Relaxed structures from a DFT study of O on Ge's site at the coherent twin boundary on (111) in Ge (Fd-3m)

They can include metastable forms and reference structures, such as a clean host or a free molecule. Learned potentials proposed many of the starting structures, and made any amorphous part.

A guest at one site (Ge239O), relaxed in r2SCAN:
240
Lattice="12.042 -6.9525 0 0 13.9049 0 0 0 32.7976" pbc="T T T"
Ge 0.027 -0.002 0.014
Ge 2.023 3.454 0.014
Ge 10.062 3.466 -0.002
Ge 0.026 6.941 0.002
Ge 4.037 6.936 -0.003
Ge 8.051 6.937 0.001
Ge 10.089 -3.507 0.061
Ge 6.06 -3.5 2.449
Ge 4.067 -0.031 2.377
Ge 8.068 -0.022 2.449
Ge 6.063 3.456 2.443
Ge 2.046 10.402 2.442
Ge 0.039 0.006 2.48
Ge 2.022 3.439 2.48
Ge 10.071 3.47 2.455
Ge 0.034 6.938 2.462
Ge 4.037 6.925 2.455
Ge 8.057 6.93 2.461
Ge 10.123 -3.527 2.551
Ge 2.066 -1.17 3.201
Ge 4.054 2.273 3.203
Ge 8.068 -4.659 3.284
Ge 6.061 -1.181 3.254
Ge 10.076 -1.18 3.285
Ge 8.069 2.299 3.266
Ge 2.033 5.766 3.281
Ge 6.045 5.766 3.273
Ge 10.072 5.787 3.281
Ge 4.051 9.246 3.266
Ge 0.037 9.264 3.274
Ge 0.103 2.259 3.482
Ge 2.267 -1.008 5.634
Ge 4.013 2.015 5.636
Ge 6.099 -1.203 5.71
Ge 10.074 -1.153 5.733
Ge 8.064 2.312 5.717
Ge 5.979 5.682 5.726
Ge 2.007 5.763 5.734
Ge 10.062 5.811 5.734
Ge 4.039 9.243 5.717
Ge 8.042 9.233 5.734
Ge 0.077 9.361 5.727
O 2.73 0.74 5.986
Ge 0.163 2.224 6.034
Ge 4.105 -2.346 6.545
Ge 6.093 1.096 6.546
Ge 10.093 1.197 6.544
Ge 3.936 4.447 6.526
Ge 8.05 4.625 6.545
Ge 6.017 8.042 6.545
Ge 2.029 8.099 6.545
Ge 0.124 11.75 6.526
Ge 10.055 -5.794 6.591
Ge 8.079 -2.347 6.551
Ge 0.011 4.619 6.59
Ge 1.795 1.285 8.742
Ge 3.971 -2.27 9.011
Ge 8 -2.3 9.026
Ge 5.959 1.174 9.012
Ge 9.99 1.199 9.017
Ge 3.975 4.637 8.998
Ge 7.997 4.658 9.02
Ge 12.023 4.669 8.999
Ge 1.972 8.127 9.02
Ge 5.965 8.132 9.017
Ge 11.992 -2.269 9.056
Ge 9.967 8.131 9.057
Ge 1.949 -1.032 9.729
Ge 3.877 2.306 9.73
Ge 5.986 -1.139 9.838
Ge 9.988 -1.112 9.849
Ge 7.968 2.343 9.834
Ge 12.005 2.347 9.823
Ge 1.98 5.811 9.844
Ge 5.977 5.811 9.823
Ge 10.006 5.808 9.845
Ge 3.961 9.309 9.834
Ge 7.963 9.288 9.85
Ge 11.964 -4.59 9.877
Ge 1.973 -1.095 12.223
Ge 3.943 2.317 12.223
Ge 11.992 -4.605 12.325
Ge 5.99 -1.139 12.292
Ge 9.996 -1.127 12.3
Ge 7.987 2.337 12.288
Ge 12.009 2.344 12.279
Ge 1.981 5.816 12.294
Ge 5.981 5.811 12.278
Ge 10.003 5.807 12.295
Ge 3.977 9.298 12.287
Ge 7.981 9.289 12.3
Ge 12.01 -6.932 13.103
Ge 5.981 -3.454 13.116
Ge 9.983 -3.446 13.119
Ge 3.976 0.022 13.09
Ge 7.99 0.024 13.116
Ge 12.013 0.025 13.104
Ge 1.973 3.494 13.102
Ge 5.959 3.485 13.068
Ge 9.999 3.491 13.108
Ge 3.983 6.977 13.108
Ge 7.992 6.965 13.104
Ge 1.969 10.479 13.069
Ge 5.979 3.486 15.539
Ge 1.978 10.461 15.54
Ge 12.017 -6.938 15.564
Ge 5.991 -3.459 15.571
Ge 10 -3.456 15.573
Ge 3.984 0.018 15.555
Ge 7.999 0.018 15.571
Ge 12.017 0.019 15.561
Ge 1.982 3.491 15.563
Ge 10.006 3.488 15.564
Ge 3.99 6.972 15.564
Ge 7.998 6.965 15.561
Ge 3.983 -2.299 16.379
Ge 7.995 -2.299 16.393
Ge 12.016 -2.302 16.378
Ge 1.981 1.173 16.382
Ge 5.99 1.176 16.379
Ge 10.01 1.172 16.387
Ge 7.993 4.643 16.369
Ge 12.014 4.65 16.381
Ge 3.987 4.652 16.381
Ge 1.982 8.137 16.369
Ge 5.996 8.126 16.387
Ge 10.007 8.125 16.379
Ge 10.017 -5.785 18.838
Ge 3.994 -2.306 18.839
Ge 8.008 -2.306 18.848
Ge 12.025 -2.307 18.837
Ge 1.99 1.168 18.841
Ge 6.001 1.17 18.839
Ge 10.019 1.168 18.843
Ge 3.997 4.645 18.84
Ge 8.005 4.641 18.832
Ge 12.025 4.644 18.841
Ge 1.991 8.128 18.832
Ge 6.005 8.121 18.843
Ge 8.012 -4.627 19.662
Ge 12.025 -4.626 19.657
Ge 10.019 -1.151 19.661
Ge 1.989 -1.149 19.661
Ge 6 -1.148 19.66
Ge 3.996 2.327 19.661
Ge 8.011 2.325 19.658
Ge 12.026 2.326 19.66
Ge 1.99 5.806 19.653
Ge 6.005 5.802 19.659
Ge 10.015 5.801 19.653
Ge 3.998 9.28 19.658
Ge 8.022 -4.632 22.117
Ge 12.035 -4.63 22.114
Ge 2 -1.154 22.117
Ge 6.013 -1.154 22.116
Ge 10.03 -1.155 22.116
Ge 4.007 2.321 22.117
Ge 8.021 2.321 22.115
Ge 12.037 2.321 22.116
Ge 2 5.8 22.111
Ge 6.015 5.797 22.115
Ge 10.026 5.797 22.111
Ge 4.007 9.274 22.115
Ge 6.015 -3.474 22.937
Ge 10.029 -3.473 22.94
Ge 4.008 0.003 22.944
Ge 8.022 0.002 22.937
Ge 12.036 0.003 22.941
Ge 2 3.48 22.936
Ge 6.015 3.479 22.939
Ge 10.03 3.48 22.936
Ge 4.007 6.954 22.936
Ge 8.022 6.955 22.941
Ge 12.034 6.955 22.936
Ge 2.001 10.431 22.939
Ge 10.039 -3.479 25.418
Ge 0.003 -0.002 25.416
Ge 4.021 -0.005 25.423
Ge 8.034 -0.003 25.417
Ge 2.01 3.473 25.416
Ge 6.026 3.473 25.417
Ge 10.042 3.476 25.415
Ge 0.005 6.95 25.421
Ge 4.017 6.946 25.415
Ge 8.032 6.949 25.421
Ge 2.012 10.425 25.417
Ge 6.026 10.424 25.417
Ge 8.035 -4.638 26.243
Ge 2.013 -1.162 26.241
Ge 6.034 -1.166 26.245
Ge 10.042 -1.163 26.244
Ge 0.005 2.315 26.241
Ge 4.02 2.315 26.24
Ge 8.038 2.316 26.235
Ge 2.013 5.789 26.244
Ge 6.026 5.789 26.243
Ge 10.043 5.792 26.244
Ge 0.007 9.269 26.243
Ge 4.021 9.263 26.235
Ge 2.022 -1.168 28.696
Ge 6.046 -1.174 28.703
Ge 10.051 -1.168 28.701
Ge 0.013 2.309 28.698
Ge 4.029 2.308 28.696
Ge 8.049 2.311 28.688
Ge 2.02 5.781 28.701
Ge 6.033 5.782 28.699
Ge 10.051 5.788 28.701
Ge 0.015 9.265 28.699
Ge 4.029 9.254 28.689
Ge 8.043 9.26 28.701
Ge 10.052 -5.8 29.525
Ge 8.057 -2.334 29.536
Ge 2.022 1.15 29.513
Ge 6.046 1.151 29.5
Ge 10.054 1.151 29.516
Ge 0.014 4.624 29.525
Ge 4.027 4.622 29.524
Ge 8.046 4.626 29.513
Ge 2.023 8.1 29.513
Ge 6.037 8.099 29.515
Ge 0.018 11.583 29.524
Ge 4.034 11.57 29.5
Ge 10.06 -5.806 31.987
Ge 8.075 -2.344 32.005
Ge 2.031 1.145 31.97
Ge 6.06 1.145 31.952
Ge 10.064 1.148 31.974
Ge 0.023 4.618 31.987
Ge 4.031 4.615 31.985
Ge 8.054 4.623 31.971
Ge 2.03 8.095 31.971
Ge 6.044 8.092 31.973
Ge 0.026 11.583 31.985
Ge 4.045 11.561 31.952
Ge 4.055 -0.023 32.736
Ge 8.062 -0.016 32.791
Ge 6.05 3.458 32.784
Ge 2.038 10.414 32.783
Ge 6.053 10.409 32.79

A guest at one site (Ge239O), relaxed in r2SCAN:
240
Lattice="12.042 -6.9525 0 0 13.9049 0 0 0 32.7976" pbc="T T T"
Ge 0.013 0.007 2.448
Ge 8.016 0.008 2.448
Ge 4.015 0.079 2.42
Ge 2.075 3.438 2.42
Ge 5.953 3.437 2.416
Ge 4.014 6.938 2.448
Ge 6.02 -3.467 2.452
Ge 10.046 -3.478 2.453
Ge 10.027 3.473 2.452
Ge 0.008 6.947 2.452
Ge 8.021 6.947 2.452
Ge 2.01 10.439 2.453
Ge 2.043 -1.133 3.24
Ge 5.987 -1.134 3.239
Ge 0.041 2.336 3.24
Ge 7.99 2.337 3.238
Ge 2.012 5.752 3.239
Ge 6.019 5.751 3.238
Ge 8.03 -4.634 3.26
Ge 10.028 -1.153 3.25
Ge 10.044 5.799 3.25
Ge 0.002 9.271 3.26
Ge 4.016 9.261 3.25
Ge 4.017 2.319 3.442
Ge 8.029 -4.635 5.715
Ge 2.096 -1.069 5.7
Ge 5.933 -1.07 5.699
Ge 10.011 -1.145 5.702
Ge 0.122 2.35 5.7
Ge 7.906 2.352 5.698
Ge 2.039 5.673 5.699
Ge 5.989 5.671 5.698
Ge 10.059 5.808 5.702
Ge 4.014 9.243 5.702
Ge 0 9.27 5.715
O 4.008 2.314 6.441
Ge 10.111 -5.773 6.528
Ge 7.973 -2.262 6.527
Ge 12.02 -2.304 6.536
Ge 9.958 1.179 6.527
Ge 8.052 4.649 6.537
Ge 2.027 8.037 6.527
Ge 6 8.035 6.527
Ge 0.056 11.644 6.528
Ge 4.015 11.562 6.536
Ge 2.252 1.3 6.578
Ge 5.774 1.302 6.573
Ge 4.014 4.349 6.573
Ge 10.048 -5.791 9.005
Ge 8.019 -2.308 9.004
Ge 12.036 -2.314 9.013
Ge 2.037 1.176 9.047
Ge 5.989 1.177 9.044
Ge 10.021 1.162 9.004
Ge 4.014 4.598 9.044
Ge 8.034 4.639 9.013
Ge 2.011 8.099 9.004
Ge 6.016 8.098 9.004
Ge 0.009 11.597 9.005
Ge 4.014 11.581 9.013
Ge 2.013 -1.158 9.836
Ge 6.013 -1.157 9.835
Ge 10.027 -1.155 9.832
Ge 0.004 2.322 9.836
Ge 8.021 2.322 9.835
Ge 12.04 2.316 9.813
Ge 2.005 5.786 9.835
Ge 6.021 5.786 9.834
Ge 10.041 5.797 9.832
Ge 4.013 9.261 9.832
Ge 8.026 9.269 9.813
Ge 4.012 2.317 9.93
Ge 8.028 -4.635 12.274
Ge 2.01 -1.156 12.293
Ge 6.018 -1.155 12.292
Ge 10.032 -1.157 12.287
Ge 0.004 2.319 12.293
Ge 8.024 2.319 12.292
Ge 2.009 5.79 12.292
Ge 6.02 5.789 12.292
Ge 10.038 5.796 12.287
Ge 0 9.27 12.274
Ge 4.014 9.267 12.287
Ge 4.014 2.318 12.364
Ge 6.021 -3.478 13.101
Ge 10.033 -3.476 13.102
Ge 0.001 0.001 13.11
Ge 4.014 -0.009 13.133
Ge 8.026 0.001 13.109
Ge 1.999 3.481 13.133
Ge 6.028 3.48 13.132
Ge 10.036 3.476 13.101
Ge -0.001 6.953 13.101
Ge 4.014 6.95 13.109
Ge 8.028 6.953 13.101
Ge 2.006 10.427 13.102
Ge 6.022 -3.477 15.561
Ge 10.034 -3.476 15.561
Ge 0.001 0 15.567
Ge 4.014 -0.006 15.584
Ge 8.028 0 15.567
Ge 2.001 3.48 15.584
Ge 6.027 3.48 15.583
Ge 10.036 3.476 15.561
Ge -0.001 6.954 15.561
Ge 4.014 6.952 15.567
Ge 8.029 6.954 15.561
Ge 2.006 10.427 15.561
Ge 10.034 -5.793 16.382
Ge 8.026 -2.318 16.382
Ge 12.035 -2.314 16.389
Ge 2.005 1.158 16.391
Ge 6.022 1.158 16.391
Ge 10.035 1.159 16.382
Ge 4.013 4.636 16.391
Ge 8.034 4.638 16.389
Ge 2.006 8.11 16.382
Ge 6.021 8.11 16.382
Ge 0 11.587 16.382
Ge 4.013 11.58 16.389
Ge 10.035 -5.793 18.84
Ge 8.027 -2.318 18.84
Ge 12.038 -2.315 18.845
Ge 2.006 1.158 18.847
Ge 6.022 1.158 18.847
Ge 10.035 1.159 18.84
Ge 4.014 4.636 18.847
Ge 8.032 4.637 18.845
Ge 2.006 8.111 18.84
Ge 6.022 8.111 18.84
Ge 0 11.587 18.84
Ge 4.014 11.583 18.845
Ge 8.027 -4.635 19.658
Ge 12.04 -4.634 19.66
Ge 6.02 -1.161 19.66
Ge 10.031 -1.157 19.661
Ge 4.013 2.317 19.662
Ge 8.029 2.318 19.66
Ge 2.005 5.794 19.66
Ge 6.022 5.794 19.66
Ge 10.037 5.795 19.661
Ge -0.001 9.27 19.658
Ge 4.013 9.266 19.661
Ge 2.007 12.744 19.66
Ge 8.029 -4.635 22.113
Ge 2.008 -1.16 22.114
Ge 6.021 -1.16 22.114
Ge 10.034 -1.157 22.115
Ge -0.001 2.319 22.114
Ge 4.015 2.318 22.116
Ge 8.03 2.319 22.114
Ge 2.006 5.795 22.114
Ge 6.023 5.795 22.114
Ge 10.037 5.795 22.115
Ge 0.001 9.27 22.113
Ge 4.015 9.268 22.115
Ge 10.033 -3.475 22.936
Ge 0.001 0.001 22.936
Ge 4.014 -0.001 22.937
Ge 8.026 0.001 22.936
Ge 12.04 0.001 22.936
Ge 2.006 3.477 22.937
Ge 6.022 3.477 22.937
Ge 10.036 3.477 22.936
Ge 4.014 6.951 22.936
Ge 8.029 6.953 22.936
Ge 2.007 10.427 22.936
Ge 6.021 10.427 22.936
Ge 10.033 -3.475 25.413
Ge 0.002 0.001 25.413
Ge 4.014 -0.001 25.415
Ge 8.027 0.001 25.413
Ge 12.04 0.001 25.413
Ge 2.006 3.477 25.415
Ge 6.022 3.477 25.415
Ge 10.037 3.478 25.413
Ge 4.014 6.951 25.413
Ge 8.03 6.954 25.413
Ge 2.007 10.426 25.413
Ge 6.021 10.426 25.413
Ge 8.029 -4.634 26.238
Ge 12.041 -4.633 26.235
Ge 6.022 -1.161 26.235
Ge 10.034 -1.157 26.235
Ge 4.015 2.318 26.234
Ge 8.032 2.319 26.235
Ge 2.006 5.796 26.235
Ge 6.024 5.796 26.235
Ge 10.038 5.796 26.235
Ge 0.001 9.271 26.238
Ge 4.015 9.268 26.235
Ge 2.008 12.744 26.235
Ge 8.028 -4.635 28.693
Ge 12.039 -4.633 28.689
Ge 6.021 -1.162 28.689
Ge 10.032 -1.157 28.69
Ge 4.014 2.318 28.688
Ge 8.031 2.319 28.689
Ge 2.004 5.796 28.689
Ge 6.024 5.796 28.689
Ge 10.038 5.796 28.689
Ge 0 9.27 28.693
Ge 4.014 9.267 28.69
Ge 2.007 12.743 28.689
Ge 10.036 -5.793 29.512
Ge 8.029 -2.317 29.512
Ge 12.04 -2.315 29.507
Ge 2.005 1.158 29.498
Ge 6.025 1.157 29.497
Ge 10.036 1.159 29.512
Ge 4.015 4.639 29.497
Ge 8.033 4.638 29.506
Ge 2.008 8.112 29.512
Ge 6.022 8.112 29.512
Ge 0.001 11.588 29.512
Ge 4.015 11.584 29.507
Ge 10.036 -5.795 31.971
Ge 4.015 -2.317 31.965
Ge 8.03 -2.317 31.971
Ge 2.008 1.159 31.951
Ge 6.021 1.159 31.951
Ge 10.035 1.158 31.971
Ge 0.001 4.636 31.965
Ge 4.014 4.635 31.95
Ge 8.028 4.635 31.963
Ge 2.009 8.113 31.971
Ge 6.02 8.112 31.971
Ge -0.001 11.589 31.971
Ge 6.022 -3.473 32.788
Ge 10.039 -3.476 32.789
Ge 0.006 0.003 32.786
Ge 4.015 0.007 32.766
Ge 8.025 0.003 32.786
Ge 2.014 3.474 32.766
Ge 6.018 3.474 32.763
Ge 10.034 3.476 32.788
Ge 4.015 6.948 32.786
Ge 0.003 6.952 32.789
Ge 8.027 6.951 32.788
Ge 2.009 10.432 32.789

A guest at one site (Ge239O), relaxed in r2SCAN:
240
Lattice="12.042 -6.9525 0 0 13.9049 0 0 0 32.7976" pbc="T T T"
Ge 6.04 -3.464 -0.002
Ge 10.059 -3.47 0.007
Ge 0.019 0.011 0.001
Ge 6.036 3.485 0
Ge 0.02 6.963 -0.002
Ge 2.024 10.446 0.007
Ge 4.029 0.058 0.077
Ge 2.065 3.46 0.077
Ge 8.043 0.012 2.449
Ge 10.079 3.494 2.442
Ge 4.032 6.959 2.449
Ge 8.066 6.981 2.442
Ge 6.039 -3.474 2.45
Ge 10.066 -3.469 2.463
Ge 0.029 0.017 2.455
Ge 6.078 3.509 2.46
Ge 0.011 6.967 2.45
Ge 2.029 10.452 2.463
Ge 4.031 0.058 2.577
Ge 2.066 3.462 2.577
Ge 8.077 2.337 3.247
Ge 6.063 5.826 3.247
Ge 8.049 -4.616 3.274
Ge 6.039 -1.158 3.262
Ge 2.014 -1.145 3.319
Ge 10.047 -1.149 3.263
Ge 0.016 2.317 3.319
Ge 2.016 5.809 3.262
Ge 10.063 5.81 3.264
Ge 0.027 9.278 3.274
Ge 4.029 9.276 3.263
Ge 4.152 2.397 3.509
O 4.673 2.698 5.419
Ge 10.023 -1.176 5.712
Ge 5.932 -1.077 5.7
Ge 8.028 2.344 5.689
Ge 12.041 2.272 5.726
Ge 2.033 5.675 5.7
Ge 6.044 5.78 5.689
Ge 10.05 5.802 5.717
Ge 3.993 9.268 5.712
Ge 7.988 9.291 5.726
Ge 1.961 -1.097 5.768
Ge 0.031 2.247 5.768
Ge 5.878 1.352 6.387
Ge 4.11 4.415 6.387
Ge 12.02 -2.371 6.525
Ge 7.97 -2.262 6.538
Ge 10.007 1.132 6.538
Ge 2.165 1.25 6.501
Ge 8.05 4.647 6.521
Ge 12.041 4.61 6.548
Ge 2.026 8.033 6.538
Ge 5.984 8.1 6.538
Ge 10.013 8.123 6.548
Ge 3.957 11.595 6.525
Ge 5.921 1.202 8.922
Ge 4.001 4.527 8.922
Ge 7.995 -2.32 9.007
Ge 12.014 -2.335 9
Ge 1.934 1.116 8.958
Ge 9.995 1.141 9.009
Ge 8.023 4.632 8.995
Ge 12.022 4.615 9.017
Ge 1.988 8.084 9.007
Ge 5.985 8.085 9.009
Ge 10.008 8.104 9.017
Ge 3.984 11.572 9
Ge 12.016 -4.648 9.837
Ge 10.009 -1.176 9.83
Ge 5.982 -1.136 9.777
Ge 7.97 2.308 9.785
Ge 12.012 2.293 9.826
Ge 2.007 5.749 9.777
Ge 5.984 5.748 9.785
Ge 10.02 5.785 9.836
Ge 3.986 9.256 9.83
Ge 7.992 9.256 9.826
Ge 1.983 12.73 9.837
Ge 3.92 2.263 9.86
Ge 12.019 -4.645 12.289
Ge 10.013 -1.172 12.283
Ge 5.994 -1.146 12.25
Ge 3.987 2.302 12.306
Ge 7.991 2.303 12.255
Ge 12.021 2.298 12.281
Ge 2.004 5.764 12.25
Ge 5.99 5.768 12.255
Ge 10.015 5.782 12.286
Ge 3.991 9.258 12.283
Ge 8.001 9.262 12.281
Ge 1.986 12.731 12.289
Ge 10.011 -3.489 13.105
Ge 3.99 -0.014 13.111
Ge 8.004 -0.008 13.09
Ge 12.034 -0.024 13.083
Ge 1.983 3.463 13.111
Ge 5.997 3.462 13.103
Ge 10.006 3.458 13.085
Ge 3.995 6.936 13.09
Ge 7.997 6.936 13.085
Ge 12.022 6.941 13.106
Ge 1.984 10.414 13.105
Ge 5.996 10.434 13.083
Ge 12.034 -0.015 15.548
Ge 10.015 3.464 15.55
Ge 8.007 6.941 15.55
Ge 6.004 10.429 15.548
Ge 10.017 -3.484 15.563
Ge 4 -0.011 15.567
Ge 8.011 -0.007 15.553
Ge 1.99 3.47 15.567
Ge 6.007 3.468 15.562
Ge 4 6.941 15.553
Ge 12.026 6.943 15.563
Ge 1.991 10.417 15.563
Ge 8.01 -2.323 16.378
Ge 12.025 -2.326 16.385
Ge 10.024 1.147 16.37
Ge 1.992 1.15 16.383
Ge 6.007 1.15 16.382
Ge 4 4.627 16.382
Ge 8.013 4.626 16.38
Ge 12.023 4.623 16.376
Ge 1.993 8.099 16.378
Ge 6.005 8.108 16.37
Ge 10.015 8.101 16.376
Ge 3.998 11.577 16.385
Ge 8.018 -2.321 18.839
Ge 12.033 -2.321 18.844
Ge 1.999 1.154 18.841
Ge 6.014 1.154 18.841
Ge 10.029 1.152 18.833
Ge 4.006 4.631 18.841
Ge 8.02 4.631 18.841
Ge 12.031 4.628 18.837
Ge 1.999 8.104 18.839
Ge 6.012 8.109 18.833
Ge 10.024 8.106 18.837
Ge 4.006 11.582 18.844
Ge 12.032 -4.641 19.659
Ge 6.013 -1.162 19.662
Ge 10.025 -1.163 19.66
Ge 4.006 2.313 19.66
Ge 8.022 2.312 19.658
Ge 12.034 2.311 19.659
Ge 2 5.789 19.662
Ge 6.013 5.792 19.658
Ge 10.027 5.789 19.661
Ge 4.006 9.264 19.66
Ge 8.019 9.266 19.659
Ge 1.997 12.741 19.659
Ge 8.027 -4.635 22.117
Ge 12.041 -4.636 22.116
Ge 2.006 -1.159 22.116
Ge 6.022 -1.158 22.119
Ge 10.034 -1.158 22.118
Ge 4.014 2.318 22.117
Ge 8.029 2.316 22.117
Ge 2.007 5.794 22.119
Ge 6.02 5.796 22.117
Ge 10.035 5.794 22.118
Ge -0.001 9.269 22.117
Ge 4.013 9.269 22.118
Ge 6.019 -3.476 22.942
Ge 10.035 -3.476 22.941
Ge 0 0 22.944
Ge 4.013 0 22.94
Ge 8.029 -0.001 22.947
Ge 2.006 3.476 22.94
Ge 6.021 3.477 22.938
Ge 10.034 3.476 22.941
Ge -0.001 6.951 22.942
Ge 4.013 6.954 22.947
Ge 8.027 6.952 22.941
Ge 2.007 10.429 22.941
Ge 6.027 -3.471 25.423
Ge 10.043 -3.473 25.422
Ge 0.007 0.004 25.425
Ge 4.021 0.004 25.42
Ge 8.038 0.001 25.431
Ge 2.014 3.481 25.42
Ge 6.027 3.48 25.42
Ge 10.041 3.479 25.422
Ge 0.007 6.956 25.423
Ge 4.02 6.961 25.431
Ge 8.033 6.956 25.422
Ge 2.013 10.434 25.422
Ge 8.036 -4.63 26.244
Ge 2.018 -1.152 26.248
Ge 6.028 -1.154 26.249
Ge 0.011 2.324 26.248
Ge 4.022 2.322 26.244
Ge 8.035 2.322 26.248
Ge 2.015 5.798 26.249
Ge 6.028 5.797 26.248
Ge 10.042 5.798 26.245
Ge 0.008 9.275 26.244
Ge 10.05 -1.158 26.255
Ge 4.022 9.283 26.255
Ge 8.041 -4.628 28.699
Ge 6.034 -1.151 28.707
Ge 10.059 -1.159 28.717
Ge 2.023 -1.148 28.706
Ge 0.017 2.326 28.706
Ge 4.026 2.325 28.701
Ge 8.038 2.323 28.706
Ge 2.02 5.801 28.707
Ge 6.031 5.799 28.706
Ge 10.047 5.801 28.701
Ge 0.013 9.278 28.699
Ge 4.025 9.291 28.717
Ge 10.051 -5.785 29.516
Ge 8.044 -2.311 29.522
Ge 2.025 1.169 29.53
Ge 6.03 1.166 29.526
Ge 10.05 1.165 29.517
Ge 4.024 4.639 29.526
Ge 8.04 4.642 29.524
Ge 2.02 8.122 29.522
Ge 6.034 8.121 29.517
Ge 0.016 11.597 29.516
Ge 4.028 -2.291 29.551
Ge 0.03 4.634 29.551
Ge 10.058 -5.782 31.971
Ge 4.032 -2.276 32.023
Ge 8.051 -2.31 31.979
Ge 2.027 1.171 31.994
Ge 6.035 1.169 31.988
Ge 10.053 1.166 31.973
Ge 0.045 4.63 32.023
Ge 4.03 4.641 31.988
Ge 8.049 4.647 31.984
Ge 2.025 8.127 31.979
Ge 6.036 8.124 31.973
Ge 0.022 11.602 31.971
Ge 8.046 0.01 32.792
Ge 10.062 3.486 32.787
Ge 4.031 6.964 32.792
Ge 8.05 6.971 32.787
